First-principles data

SiO2(101) (α-cristobalite, single SiOH: 4.9 nm⁻²), Cl atom (in AlCl3HHfO2; bonded to Hf; accepting 2 H bonds from O) of the adsorbed product of the step Al-O-H* + HfCl4 → Al-O-HfCl3* + HCl (earlier: AlMe3 monomer binds at O-H and loses Me as CH4, then H2O replaces the grafted group's Me with OH, releasing CH4 (twice)), at a coverage of 0.61/nm²
functional: PBEsol ΔSCF on r²SCAN+rVV10 geometries
remark: its lab check passed, but had no case like this; the product may have lower forms
binding energy E_b of the chlorine 2p3/2 level with respect to the vacuum level of the surface without adsorbates (calibrated to one measured line): 204.94 eV